Simulation summary

According to optB86b-vdW, NbV2CN2 in Amm2, no. 38 (lattice fixed to that of NbMo2CN2) has a calculated energy band gap of 0.0 eV.
At the r2SCAN level, Mg2NiO3 in Immm, no. 71 (-1.5% [100] uniaxial strain, lateral dimensions fixed) shows a calculated energy band gap of 3.0 eV.
According to PBEsol, silicon disulfide in P4_2/mnm, no. 136 has a calculated energy band gap of 0.0 eV.
At the HSE06 level, Zn2HfSnO6 in R3 shows a calculated energy band gap of 4.3 eV.
At the LDA level, WCu in P63/mmc (on the lattice of NbCu) shows a calculated energy band gap of 0.0 eV.
According to HSE06, ScGaAlN3 in P3m1, no. 156 (uniaxial strain ε = -0.5% along [1-100]) has a calculated energy band gap of 2.5 eV.
According to HSE06+D3(BJ), As2OSeS in P1, no. 1 has a calculated energy band gap of 1.3 eV.
According to DD-RSH-CAM, RbYIn2F6 in R3, no. 146 (at 1.5 GPa) has a calculated energy band gap of 5.4 eV.